Computed values

* BaIn2Se4 (Fddd), Ba vacancy, site 8b at 0.12 0.12 0.62: r²SCAN+rVV10 with HSE06 band edges zero-phonon transition energy for electron capture by the q = -1 defect 1.71 eV, relaxation energy for electron capture in charge state -1 0.38 eV, average vibrational quantum for electron capture by a centre of charge -1 17 meV, lower bound to the Huang-Rhys S factor for electron capture at a centre in charge state -1 22.7, classical barrier height E_b for radiationless electron capture at defect charge -1 1.16 eV, emission peak energy for radiative electron capture in charge state -1 1.33 eV